the prereaction complex for the ligand exchange WH₂F₄(g) + BH₃(g) → WH₃F₃(g) + BH₂F(g) (2S+1 = 1) was studied in ωB97X-D3(BJ), where its boron–fluorine distance for the bond that the reaction forms equals 2.73 angstrom and its Mayer bond index of the B-F bond that the reaction creates equals 0.00.